First-principles data

HSE12s predicts that HfPtNi2 in P4/mmm, No. 123 has a volume of 13.8 Å³ per atom. rVV10 predicts that ordered Sn0.25Ge0.75S in Pm, No. 6 (+2.4% equibiaxial strain in (001)) has a volume of 23.9 Å³ per atom. PET-OMat-S (machine-learned potential) gives ordered In0.6Al0.4P0.8Sb0.2 in R3m, No. 160 a volume of 25.7 Å³ per atom. MS0 predicts that Rb2KIrO6 in Fm-3m, No. 225 has a volume of 17.6 Å³ per atom.